First-principles data

neutral Mg atom interacting with a neutral Mo atom in vacuum, lowest electronic state found, relative to the separate atoms; scalar-relativistic LDA (remark: not checked against measurements); interaction energy (1.1 Å apart) 63.11 eV; interaction energy (1.2 Å apart) 41.30 eV; interaction energy (1.3 Å apart) 27.15 eV; interaction energy (1.4 Å apart) 18.18 eV; interaction energy (1.5 Å apart) 12.54 eV; interaction energy (1.6 Å apart) 8.946 eV
an isolated pair of neutral Co and W atoms, lowest electronic state found, relative to the separate atoms; scalar-relativistic LDA (remark: not checked against measurements); interaction energy (0.7 Å apart) 693.2 eV; interaction energy (0.8 Å apart) 382.2 eV; interaction energy (0.9 Å apart) 216.9 eV
neutral Ne atom interacting with a neutral Ba atom in vacuum, lowest electronic state found, relative to the separate atoms; scalar-relativistic ωB97M-V (remark: not checked against measurements); interaction energy (2 Å apart) 2.343 eV; interaction energy (2.2 Å apart) 1.113 eV; interaction energy (2.4 Å apart) 0.557 eV; interaction energy (2.6 Å apart) 0.309 eV; interaction energy (2.8 Å apart) 0.194 eV; interaction energy (3 Å apart) 0.131 eV
neutral Rb atom interacting with a neutral Ag atom in vacuum, lowest electronic state found, relative to the separate atoms; scalar-relativistic MP2 (remark: not checked against measurements); interaction energy (1 Å apart) 199.1 eV; interaction energy (1.1 Å apart) 125.8 eV; interaction energy (1.2 Å apart) 81.19 eV; interaction energy (1.3 Å apart) 53.11 eV; interaction energy (1.4 Å apart) 34.93 eV; interaction energy (1.5 Å apart) 22.97 eV
neutral Be atom interacting with a neutral Cl atom in vacuum, lowest electronic state found, relative to the separate atoms; scalar-relativistic PBE0 (remark: not checked against measurements); interaction energy (1.3 Å apart) 1.260 eV; interaction energy (1.4 Å apart) -1.367 eV; interaction energy (1.5 Å apart) -2.930 eV
an isolated pair of neutral Na and P atoms, lowest electronic state found, relative to the separate atoms; scalar-relativistic Hartree-Fock (remark: not checked against measurements); interaction energy (2.4 Å apart) -0.080 eV
neutral Te atom interacting with a neutral W atom in vacuum, lowest electronic state found, relative to the separate atoms; scalar-relativistic ωB97M-V (remark: not checked against measurements; lacks spin-orbit coupling, which matters here); interaction energy (1.8 Å apart) 7.391 eV; interaction energy (2 Å apart) 0.480 eV; interaction energy (2.2 Å apart) -2.110 eV; interaction energy (2.4 Å apart) -2.865 eV
neutral N atom interacting with a neutral Ba atom in vacuum, lowest electronic state found, relative to the separate atoms; scalar-relativistic CCSD(T) (remark: not checked against measurements; less sure, as one determinant describes the pair poorly); interaction energy (0.3 Å apart) 2918.2 eV
neutral Li atom interacting with a neutral N atom in vacuum, lowest electronic state found, relative to the separate atoms; scalar-relativistic ωB97M-V (remark: not checked against measurements); interaction energy (0.6 Å apart) 35.29 eV; interaction energy (0.7 Å apart) 22.43 eV; interaction energy (0.8 Å apart) 14.90 eV; interaction energy (0.9 Å apart) 9.907 eV; interaction energy (1 Å apart) 6.435 eV; interaction energy (1.1 Å apart) 4.053 eV
Y + Y system (two neutral atoms in free space), lowest electronic state found, relative to the separate atoms; scalar-relativistic PBE0 (remark: not checked against measurements); interaction energy (0.3 Å apart) 9487.9 eV; interaction energy (0.35 Å apart) 6329.7 eV; interaction energy (0.4 Å apart) 4445.5 eV; interaction energy (0.45 Å apart) 3246.2 eV; interaction energy (0.5 Å apart) 2322.2 eV; interaction energy (0.6 Å apart) 1264.3 eV
neutral Ca atom interacting with a neutral Mn atom in vacuum, lowest electronic state found, relative to the separate atoms; scalar-relativistic LDA (remark: not checked against measurements); interaction energy (1.1 Å apart) 37.80 eV; interaction energy (1.2 Å apart) 22.88 eV; interaction energy (1.3 Å apart) 13.47 eV; interaction energy (1.4 Å apart) 7.732 eV; interaction energy (1.5 Å apart) 4.303 eV; interaction energy (1.6 Å apart) 2.115 eV
neutral In atom interacting with a neutral Pt atom in vacuum, lowest electronic state found, relative to the separate atoms; scalar-relativistic LDA (remark: not checked against measurements; lacks spin-orbit coupling, which matters here); interaction energy (1.8 Å apart) 3.648 eV; interaction energy (2 Å apart) -1.918 eV; interaction energy (2.2 Å apart) -3.910 eV
neutral Ag atom interacting with a neutral Ba atom in vacuum, lowest electronic state found, relative to the separate atoms; scalar-relativistic ωB97M-V (remark: not checked against measurements); interaction energy (0.8 Å apart) 720.0 eV; interaction energy (0.9 Å apart) 453.3 eV; interaction energy (1 Å apart) 284.1 eV; interaction energy (1.1 Å apart) 179.2 eV; interaction energy (1.2 Å apart) 114.8 eV; interaction energy (1.3 Å apart) 74.78 eV
neutral Mg atom interacting with a neutral Zr atom in vacuum, lowest electronic state found, relative to the separate atoms; scalar-relativistic MP2 (remark: not checked against measurements); interaction energy (2 Å apart) 3.420 eV; interaction energy (2.2 Å apart) 1.746 eV; interaction energy (2.6 Å apart) 0.451 eV
neutral As atom interacting with a neutral I atom in vacuum, lowest electronic state found, relative to the separate atoms; scalar-relativistic CCSD(T) (remark: not checked against measurements); interaction energy (2.4 Å apart) -2.065 eV
an isolated pair of neutral Tc and Hf atoms, lowest electronic state found, relative to the separate atoms; scalar-relativistic PBE0 (remark: not checked against measurements); interaction energy (0.8 Å apart) 598.4 eV; interaction energy (0.9 Å apart) 350.4 eV; interaction energy (1 Å apart) 206.6 eV
an isolated pair of neutral Mo and Hf atoms, lowest electronic state found, relative to the separate atoms; scalar-relativistic LDA (remark: not checked against measurements); interaction energy (0.8 Å apart) 586.2 eV; interaction energy (0.9 Å apart) 344.8 eV; interaction energy (1 Å apart) 204.0 eV
neutral Cs atom interacting with a neutral Re atom in vacuum, lowest electronic state found, relative to the separate atoms; scalar-relativistic ωB97M-V (remark: not checked against measurements; lacks spin-orbit coupling, which matters here); interaction energy (2 Å apart) 5.031 eV; interaction energy (2.2 Å apart) 2.463 eV; interaction energy (2.4 Å apart) 1.156 eV; interaction energy (2.6 Å apart) 0.448 eV; interaction energy (2.8 Å apart) 0.054 eV; interaction energy (3 Å apart) -0.143 eV
neutral Al atom interacting with a neutral Nb atom in vacuum, lowest electronic state found, relative to the separate atoms; scalar-relativistic LDA (remark: not checked against measurements); interaction energy (1.1 Å apart) 65.57 eV; interaction energy (1.2 Å apart) 41.96 eV; interaction energy (1.3 Å apart) 26.80 eV; interaction energy (1.4 Å apart) 17.15 eV; interaction energy (1.5 Å apart) 10.64 eV; interaction energy (1.6 Å apart) 6.267 eV
neutral Br atom interacting with a neutral Sb atom in vacuum, lowest electronic state found, relative to the separate atoms; scalar-relativistic CCSD(T) (remark: not checked against measurements; less sure, as one determinant describes the pair poorly); interaction energy (0.4 Å apart) 5070.2 eV
neutral Rh atom interacting with a neutral Cs atom in vacuum, lowest electronic state found, relative to the separate atoms; scalar-relativistic Hartree-Fock (remark: not checked against measurements); interaction energy (0.35 Å apart) 9140.8 eV; interaction energy (0.4 Å apart) 6337.2 eV; interaction energy (0.45 Å apart) 4591.2 eV; interaction energy (0.5 Å apart) 3412.7 eV; interaction energy (0.6 Å apart) 1941.5 eV; interaction energy (0.7 Å apart) 1128.7 eV
an isolated pair of neutral Sr and In atoms, lowest electronic state found, relative to the separate atoms; scalar-relativistic CCSD(T) (remark: not checked against measurements); interaction energy (2.6 Å apart) 0.870 eV; interaction energy (2.8 Å apart) 0.335 eV
neutral S atom interacting with a neutral Fe atom in vacuum, lowest electronic state found, relative to the separate atoms; scalar-relativistic CCSD(T) (remark: not checked against measurements); interaction energy (1.8 Å apart) -2.404 eV
an isolated pair of neutral C and Rh atoms, lowest electronic state found, relative to the separate atoms; scalar-relativistic ωB97M-V (remark: not checked against measurements); interaction energy (1 Å apart) 24.52 eV; interaction energy (1.1 Å apart) 10.34 eV; interaction energy (1.2 Å apart) 2.290 eV; interaction energy (1.3 Å apart) -2.184 eV; interaction energy (1.4 Å apart) -4.502 eV
neutral F atom interacting with a neutral Br atom in vacuum, lowest electronic state found, relative to the separate atoms; scalar-relativistic MP2 (remark: not checked against measurements); interaction energy (1 Å apart) 40.36 eV; interaction energy (1.1 Å apart) 21.49 eV; interaction energy (1.2 Å apart) 10.52 eV; interaction energy (1.3 Å apart) 4.158 eV; interaction energy (1.4 Å apart) 0.527 eV; interaction energy (1.5 Å apart) -1.465 eV
neutral He atom interacting with a neutral Cd atom in vacuum, lowest electronic state found, relative to the separate atoms; scalar-relativistic ωB97M-V (remark: not checked against measurements); interaction energy (0.7 Å apart) 78.86 eV; interaction energy (0.8 Å apart) 50.82 eV; interaction energy (0.9 Å apart) 33.28 eV; interaction energy (1 Å apart) 22.00 eV; interaction energy (1.1 Å apart) 14.71 eV; interaction energy (1.2 Å apart) 9.995 eV
neutral Mg atom interacting with a neutral Sc atom in vacuum, lowest electronic state found, relative to the separate atoms; scalar-relativistic PBE0 (remark: not checked against measurements); interaction energy (1 Å apart) 71.25 eV; interaction energy (1.1 Å apart) 48.38 eV; interaction energy (1.2 Å apart) 32.60 eV; interaction energy (1.3 Å apart) 22.34 eV; interaction energy (1.4 Å apart) 15.71 eV; interaction energy (1.5 Å apart) 11.35 eV
neutral Au atom interacting with a neutral Hg atom in vacuum, lowest electronic state found, relative to the separate atoms; scalar-relativistic CCSD(T) (remark: not checked against measurements; less sure, as one determinant describes the pair poorly); interaction energy (1.2 Å apart) 161.9 eV
neutral F atom interacting with a neutral Sc atom in vacuum, lowest electronic state found, relative to the separate atoms; scalar-relativistic Hartree-Fock (remark: not checked against measurements); interaction energy (0.4 Å apart) 869.5 eV; interaction energy (0.45 Å apart) 646.2 eV; interaction energy (0.5 Å apart) 475.7 eV; interaction energy (0.6 Å apart) 256.4 eV; interaction energy (0.7 Å apart) 142.7 eV; interaction energy (0.8 Å apart) 83.10 eV
neutral Cu atom interacting with a neutral Sb atom in vacuum, lowest electronic state found, relative to the separate atoms; scalar-relativistic ωB97M-V (remark: not checked against measurements); interaction energy (2.2 Å apart) -1.724 eV
an isolated pair of neutral Ne and Zn atoms, lowest electronic state found, relative to the separate atoms; scalar-relativistic CCSD(T) (remark: not checked against measurements); interaction energy (1 Å apart) 48.22 eV; interaction energy (1.1 Å apart) 29.48 eV; interaction energy (1.2 Å apart) 18.32 eV; interaction energy (1.3 Å apart) 11.64 eV; interaction energy (1.4 Å apart) 7.608 eV; interaction energy (1.5 Å apart) 5.121 eV
an isolated pair of neutral Ti and Sb atoms, lowest electronic state found, relative to the separate atoms; scalar-relativistic Hartree-Fock (remark: not checked against measurements); interaction energy (2 Å apart) 4.492 eV; interaction energy (2.2 Å apart) 1.967 eV; interaction energy (2.4 Å apart) 0.703 eV